Simulation summary

crystal; symmetry; case; theory; remark; result
surface reaction CH3C(O)2CHC(CH3)O_ads → CH3C(O)2CHC(CH2)O_ads + H_ads on single-crystal Rh(211); -; -; rev-vdW-DF2; -; "d_TS(C-H), breaking bond 1.45 Å; magnitude of the imaginary frequency at the transition state in the rigid-slab approximation 814 cm^-1; net Bader charge of the adsorbate at the transition state -1.24 e; E_ZPE(TS) − E_ZPE(IS) -0.12 eV"
monoclinic tungsten trioxide; P2_1/c, No. 14; lithium interstitial defect; r²SCAN with HSE06 band edges + a hydrogenic model with r²SCAN's band mass; "a lower state may be missing; the host's gap is unsure"; "(+1/0) CTL above the VBM 3.09 eV; (+1/0) CTL below the CBM 0.01 eV"
isolated Au atom on defective free-standing ML 1T-HfS2 (one V_S, upper S sublayer); -; relaxed adsorption geometry, approach from above, periodic sheet of 47 atoms; HSE06+rVV10 on r²SCAN+rVV10 geometries; the spin state depends on the k-mesh; "HOMO level, with the atom-side vacuum level as zero -5.06 eV; LUMO energy relative to the vacuum level on the atom's side -4.75 eV"
pair of neutral Cd and I atoms in vacuum; -; energies in the center-of-mass system, classical scattering by the repulsive branch of the lowest state identified; scalar-relativistic CCSD(T); "not checked against measurements; less sure, as one determinant describes the pair poorly"; cross section for momentum transfer at an energy of 300 eV 3.63 Å²
gas-phase reaction SiH3Cl + H2O → SiH2Cl(OH) + H2; -; -; transition-state theory on CCSD(T)//PBE0-D3(BJ); "not checked against measurements; the barrier from the reactants' complex may be much higher"; "common logarithm of the pseudo-unimolecular rate constant in s⁻¹ at 200 °C with the co-reactant at 100 Pa -12.5; common logarithm of the pseudo-unimolecular rate constant in s⁻¹ at 300 °C with the co-reactant at 100 Pa -9.8; common logarithm of the pseudo-unimolecular rate constant in s⁻¹ at 400 °C with the co-reactant at 100 Pa -7.8"
bare W(110) versus amorphous Si3N4 with 4.3 NH2 and 4.3 NH per nm²; -; "initial uptake of MoCl5 after the inhibitor thiophene (100 Pa; a layer with a one-molecule gap in each cell wherever it stays), precursor at 10 Pa"; transition-state theory on rev-vdW-DF2//r²SCAN+rVV10 (no better than guessing on published processes); "this method missed its lab check on sticking probabilities; first steps on ideal surfaces, not a film's selectivity; one patch of a glass that a learned potential made; the slab has a lower form; this approach missed its lab check on selectivity; uptake on Si3N4 may be too high; uptake on W(110) may be too high"; "log10 of the uptake selectivity for W(110) over Si3N4 (ratio of rates) at 250 °C 0.0; log10 of the uptake selectivity for W(110) over Si3N4 (ratio of rates) at 400 °C 0.5"
4H-silicon carbide; P6_3mc, No. 186; hydrogen interstitial defect paired with an arsenic atom occupying a silicon lattice site, lowest formation energy configuration for each q; r2SCAN; "the pair may not be bound; not checked against measurements"; "lowest principal value of the force dipole tensor at defect charge q = +2, Fermi level at the top of the valence band (positive when it dilates the crystal) 1.2 eV; middle eigenvalue of the elastic dipole tensor, charge state +2, E_F at the valence band maximum (positive for lattice expansion) 6.3 eV; largest principal elastic dipole component, q = +2, Fermi level referenced to and set at the VBM (positive sign for lattice dilation) 12.1 eV"
gaseous AsO; -; name: arsenic monoxide; binary-encounter-Bethe (BEB) theory on Hartree-Fock orbitals with an ωB97M-V threshold; not checked against measurements; "peak electron-impact TICS 4.80 Å²; electron energy at the ionization cross section maximum 72 eV"
Si2H6 adsorbed on the Si-terminated (111) face of C54-type TiSi2 after preadsorption of 8.8 Br atoms per nm²; -; periodic surface cell of 1.36 square nanometres; rev-vdW-DF2; "this method missed its lab check on clean surfaces; the surface itself rearranges; an adsorbed state may be short-lived; the layer has a lower arrangement that the search missed; may include a further rebuilding of the surface; the layer is metastable; it binds differently on the clean surface"; ΔE_ads relative to the clean surface (positive = weaker adsorption) 0.26 eV
the aqueous equilibrium [Au(H2O)4]³⁺ + C2H4NO2⁻ ⇌ [Au(C2H5NO2)(OH)(H2O)2]²⁺ + H2O; -; ligand, in any protonation state: glycinate; ωB97M-V/SMD//B3LYP-D4 with no outer waters; "this method missed its lab check; the method's mean absolute error on like measurements is 8.1 log units"; "decadic logarithm of the complexation constant at 25 °C 42.6; ΔG°_rxn(25 °C) -243.0 kJ mol⁻¹"
α-quartz SiO2(0001) with 9.7 geminal silanols per nm²; -; "C atom (in C12H33N4Zr; bonded to 2 H, N and C; C-N 1.48 Å, C-C 1.51 Å) of reacted Zr(NEtMe)4 (turned into C12H33N4Zr (with H from the slab, on O)), coverage 0.70 per nm²"; PBEsol ΔSCF on r²SCAN+rVV10 geometries; "not checked against measurements; other products may be lower"; core-level C 1s binding-energy shift (relative to C bonded to 2 H, N and C in gaseous Zr(NEtMe)4) 0.70 eV
the gas-phase dissociative ionization e⁻ + OsF5 → OsF4 + F⁺ + 2 e⁻; -; -; PBE0-D3(BJ)//ωB97X-D3(BJ); "not checked against measurements; a ground state's spin is unsure"; thermochemical onset at 0 K 20.54 eV
(2×2) phase of fcc-site O on Ir(111) at 1/4 ML coverage; -; "C atom (bonded to H, 2 C and Pt; one of 3 alike) of intact adsorbed Pt(MeCp)Me3, coverage 0.98 × 10¹⁴ cm⁻²"; RPBE ΔSCF on r²SCAN+rVV10 geometries; its lab check passed, but had no case like this; C 1s core-level binding energy relative to E_F (calibrated against one experimental peak) 284.49 eV
Si(111):H (1 H per top Si); -; etch step (*Si)GeH2Cl + HCl(g) → *SiH + GeH2Cl2(g) (HCl breaking the last Ge-Si back bond), lateral cell size: 1.15 nm²; HSE06-D3(BJ)//r²SCAN+rVV10 with a CCSD(T) cluster correction; r2SCAN+rVV10 missed its lab check on barriers; "ΔE‡ relative to the adsorbed reactants 2.12 eV; barrier height relative to the separated reactants 1.88 eV; E(TS) − E(adsorbed products) 2.21 eV"
Al; Fm-3m; B-N pair (interstitial B and interstitial N), 108-site supercell, 3.27 Å apart, sharing 1 host neighbour, B beside 6 Al, N beside 4 Al; r2SCAN; -; "V_rel(pair) − ΣV_rel(isolated defects) -0.2 Å3; maximum host-atom displacement 0.21 Å; QTAIM atomic charge q(B) -3.62 e; d_min(B-Al) 2.11 Å; QTAIM atomic charge q(N) -2.46 e; d_min(N-Al) 1.85 Å"
rock-salt TaC; Fm-3m; Sc on Ta's site; r2SCAN; not checked against measurements; triply degenerate eigenvalue of the elastic dipole tensor (> 0 for dilatation of the crystal) 2.9 eV